compound & system & method & remark & log10 of the rate of crossing the barrier in s⁻¹ (from the gas at 1 Torr, per free site, 25 °C) & log10 of the rate of crossing the barrier in s⁻¹ (from the gas at 1 Torr, per free site, 250 °C) & log10 of the rate of crossing the barrier in s⁻¹ (from the gas at 1 Torr, per free site, 600 °C) \\
\hline
H-terminated Si$_{0.5}$Ge$_{0.5}$(100)-(2×1) surface with one H per dimer atom & etch step (*Ge)2(*SiH)GeH + HF(g) → (*Ge)2GeHF + *SiH2 (HF breaking the Ge-Si dimer bond), 1.22 nm² cell & transition-state theory on RPBE//r2SCAN+rVV10 & r2SCAN+rVV10 missed its lab check on barriers; one random arrangement of the alloy & -21.2 & -10.6 & -4.9 \\